PBE+D3(BJ) run on InSb in P4/nmm, sheet, 3 layers finished: electron work function = 4.6 eV [experiment: InSb (zincblende, F-43m): work function 4.8 eV (300 K)]
LDA run on CoNiAsSb (112̄0) in P3m1, 7.4 Å thin film finished: electron work function = 5.0 eV
PBEsol run on RhTe2 in Pnnm, (100) surface, 10.8 Å film finished: electron work function = 4.7 eV
PBEsol run on Fe₃Co (010) in Cmmm, 4.0 Å thin film finished: electron work function = 4.9 eV
PBEsol run on LiBaBi (112̄0) in P6̄m2, 7.3 Å thin film finished: electron work function = 3.2 eV
r2SCAN+SOC run on TiMoN2 in P-3m1, (10-10) surface, 4.9 Å film finished: electron work function = 4.3 eV
optB88-vdW run on pyrite-type SiP₂ (001) in Pa3̄, 11.4 Å thin film finished: electron work function = 5.1 eV
PBE run on BaPtSb in P-6m2, (11-20) surface, 6.8 Å film finished: electron work function = 3.4 eV
optB86b-vdW run on CoPtNi₂Si₄ (100) in P2₁/m, 7.7 Å thin film finished: electron work function = 5.2 eV
PBE run on MoGe2 in Pnma, (010) surface, 7.0 Å film finished: electron work function = 4.5 eV
LDA run on Ta₂WMo₂ (010) in Fmmm, 6.8 Å thin film finished: electron work function = 4.7 eV
PBEsol run on HfZr₂Ni₃Al₃ (010) in Amm2, 5.9 Å thin film finished: electron work function = 3.7 eV